Computed values

Compound & Case & Functional & Remark & Imaginary vibrational frequency of F in the fixed host (lowest of three modes) [cm⁻¹] & Intermediate of the three vibrational eigenfrequencies of the F atom in a static host [cm⁻¹] & Frequency of the highest of three localized F vibrations with the host held fixed [cm⁻¹] \\
\hline
excess fluorine atom in a-Ti37Al27C36 & in one cell, at the highest saddle of the easiest endless path, with nearby atoms Al 1.80, Al 1.81, Al 2.67 Å away & r²SCAN & a learned potential made the glass & 101 & 236 & 498 \\